At the PET-OMat-S+D3(BJ) (machine-learned potential) level, ScCuTe2 [P3m1] (+2% uniaxial strain along [11-20], other dimensions held) (remark: without LO-TO splitting) shows a highest Γ-point phonon frequency of 228 1/cm.
At the TASK level, GeBi$_{2}$Se$_{2}$Te$_{2}$ [#44] shows a theoretical E$_{g}$ of 0.42 eV.
According to DFT-PBE, Ga$_{3}$P$_{2}$As [#22] has a unit-cell parameter a of 5.581 Å, a lattice constant b of 5.583 Å, a lattice parameter c of 16.76 Å, a density of 4.401 g/cm^3 and a mean nearest-neighbor separation of 2.408 Å.
At the vdW-DF2 level, MgTiCo6C2 [P4/mmm] (-2% uniaxial strain along [100]) (remark: doubtful: the average over energy may be far from the value at the Fermi level itself, and can even change the other way) shows an electronic DOS in a window of about ±0.2 eV centered on the Fermi energy of 0.435 states/eV per atom.